Computed values

When randomly placed Ar atoms on Ta sites in Ta (tantalum) (Im-3m) (N_defects/N_sites = 3.0/100) is calculated with PBEsol (remark: many defects may have changed form on relaxing), the RMS atomic displacement from lattice sites is 0.13 angstrom and the ε_max, largest principal strain against the volume-matched perfect crystal, in any cell, ±2 pp is 0.4 %.